Calculated properties

formula  symmetry  theory  remark  alloy formation enthalpy from the C2/c parent compounds CaGa$_{4}$O$_{7}$ and CaAl$_{4}$O$_{7}$ [meV/atom]
CaAl$_{2}$Ga$_{2}$O$_{7}$  P$\bar{1}$  WC  doubtful: it includes the strain energy of another functional's geometry  3.488